DFT results

Compound & Space group & Case & Functional & Energy relative to the P-3m1 order with 33% unlike pairs [meV/atom] \\
\hline
Pb$_{3}$S$_{2}$Te & P$\bar{3}$m1, #164 & P-3m1 order with 17% unlike pairs & r2SCAN & 0.848 \\